DFT results

Compound	Symmetry	System	Theory	Remark	Result	observed
La8SnSb3Te4	R-3m, #166	neutral interstitial B (B_{i}), 32-atom host supercell, chemical potentials taken from the elemental phases	HSE	doubtful: it includes the strain energy of another functional's geometry	formation energy E_f 2.3 eV	-
SrRuPb2O6	P2_1/c, #14	(001) surface plane, 12.4-Å-thick slab	vdW-DF-cx	-	vacuum work function 3.7 eV	-
Rb2MnHgCl6	Fm-3m, #225	(100) surface plane, 7.2-Å-thick slab	r2SCAN+rVV10	not the ground state; doubtful: the run may have ended in a false, metastable or unconverged electronic or spin state	electron affinity (EA) 5.5 eV	-
Ca2Au6Sb	-	(10-10) film, about 11 Å thick (on the ordered crystal's own axes), with Pt for the outermost Au	HSE	-	average DOS within approximately ±0.2 eV of the Fermi level 0.290 states/eV per atom	-
ordered In0.75Ga0.25Bi	P-43m, #215	Sn dopant on a Ga site (Sn_{Ga}), sublattice concentration 1/4	DFT-LDA	doubtful: it includes the strain energy of another functional's geometry	substitution energy E_sub -0.1 eV	-
L12 scandium trialuminide	-	neutral Al vacancy defect (Vac_{Al}), in the scandium-rich limit, using a cell of 32 atoms	GGA-PBEsol	-	formation energy E_f 1.0 eV	-
PtRhNiAl3	I4/mmm, #139	-	GGA-PBEsol	doubtful: the cell and its end members may not have kept one structure	E_mix (ref. Rh2NiAl3 and Pt2NiAl3, both P4/mmm) -5.026 meV/atom	-
ScMnRuSi2	I-4m2, #119	-	GGA-PBEsol	-	lowest q = 0 optical phonon frequency ν_opt (minus sign if imaginary) 165.4 cm-1	-
CrTiHfN3	P3m1, #156	(11-20) surface plane, 9.2-Å-thick slab	PBEsol+DMFT	not the ground state	largest long-lived d-shell local moment in the paramagnetic state 3.083 μ_B; largest instantaneous d-shell moment m_inst 3.408 μ_B	-
ordered Ta0.5Nb0.5Mo	P4/mmm, #123	-	HSEsol+SOC	-	average DOS within approximately ±0.2 eV of the Fermi level 0.505 states/eV per atom; average band velocity magnitude at EF 8.462 10⁵ m/s	-
γ-iron	-	-	PBEsol+SOC	-	average DOS within approximately ±0.4 eV of the Fermi level 1.297 states/eV per atom; largest local magnetic moment (spin contribution) 2.610 μ_B; maximum absolute local orbital moment 0.072 μ_B	ordered moment = 0.7 μB (γ (fcc), for Fe, approximate, metastable γ-Fe at low temperature)
Ti3Co5B2	P4/mbm, #127	-	BLYP	-	average DOS within approximately ±0.4 eV of the Fermi level 0.735 states/eV per atom	-